With r2SCAN+U, we obtain for CrPO₄F in P1̄, No. 2 a volume of 12 Å³/atom.
With r²SCAN, we obtain for PtTa in P4/mmm, No. 123 an elastic constant (C11) of 508 GPa, an elastic constant (C12) of 104 GPa, an elastic constant (C13) of 180 GPa, an elastic constant (C33) of 463 GPa, an elastic constant (C44) of 162 GPa and an elastic constant (C66) of 52.2 GPa.
With r²SCAN, we obtain for Ni₄SrAs₃ in P4/mmm, No. 123 an interband ε2 (0.5 eV) of 81, an interband ε2 (0.75 eV) of 37, an interband ε2 (1 eV) of 25, an interband ε2 (1.25 eV) of 22, an interband ε2 (1.5 eV) of 19 and an interband ε2 (2 eV) of 9.2.
With r2SCAN+U, we obtain for K2Mn3V2O8(OH)2 in C2/m a Neel temperature of 40 K, a mean field temperature of 171 K, a Curie Weiss temperature of -163 K, a magnon bandwidth of 16 meV and a fastest magnon speed of 4.5 km/s. As measured, it has a Néel temperature of 50 K.
Calculations on Gd3Cu2CmO8 in P4mm with r2SCAN+U yield a sizes of spin moments (with spin-orbit coupling, Gd) of 6.82 μB, a sizes of spin moments (with spin-orbit coupling, Cu) of 0.54 μB and a sizes of spin moments (with spin-orbit coupling, Cm) of 6.12 μB.
With r²SCAN, we obtain for SnAl₄Au₃Ba₂ in P4̄m2, No. 115 an electrons per atom (filled shells, Ba 5p) of 6.0, a band centre from the Fermi level (filled shells, Ba 5p) of -13.39 eV, an electrons per atom (filled shells, Au 5d) of 9.6, a band centre from the Fermi level (filled shells, Au 5d) of -5.10 eV, an electrons per atom (filled shells, Al 3p) of 2.4 and a band centre from the Fermi level (filled shells, Al 3p) of -2.86 eV.
Calculations on InBi₂Se₄Cl in C2/m, No. 12 with r2SCAN+rVV10 yield a mean electron mass of 0.24 m_e.
Calculations on In₂Mg₃Li₃ in R3m, No. 160 with r²SCAN yield a states at the Fermi level of 0.21 per eV per atom.
Calculations on FeCoAlSi in F-43m with r²SCAN yield an interband ε2 (0.5 eV) of 31, an interband ε2 (0.75 eV) of 30, an interband ε2 (1 eV) of 22, an interband ε2 (1.25 eV) of 18, an interband ε2 (1.5 eV) of 17 and an interband ε2 (2 eV) of 18.
With r2SCAN+rVV10, we obtain for Na3Y2AcTe6 in C2/m an electrons per atom (filled shells, Y 4d) of 1.8, an electrons per atom (filled shells, Ac 6d) of 1.9, an electrons per atom (filled shells, Ac 5f) of 0.5, a band centre from the valence band top (filled shells, Ac 5f) of -2.30 eV, an electrons per atom (filled shells, Te 5s) of 1.7 and a band centre from the valence band top (filled shells, Te 5s) of -9.99 eV.
With r²SCAN, we obtain for PuLiF₄ in I4₁/a, No. 88 a distance to the next conduction band of its spin of 0.18 eV and a distance to the next valence band of its spin of 0.21 eV.
With r²SCAN, we obtain for MnMoV₄ in P4/mmm, No. 123 a largest spin moment within a sphere of 2.16 μB.
Calculations on Ga₂CuMg in R3m, No. 160 with r²SCAN yield an energy of formation of -0.1 eV/atom.
With r²SCAN, we obtain for Ga₂Rh₂CaB in P4/mmm, No. 123 a states at the Fermi level of 0.48 per eV per atom.
With HSE06, we obtain for UH₂Br₂ in C2/m, No. 12 a calculated least direct gap of 2.71 eV.
Calculations on Ga₂Pd₂Ca₃ in Pbcm, No. 57 with r²SCAN yield a volume of 23 Å³/atom.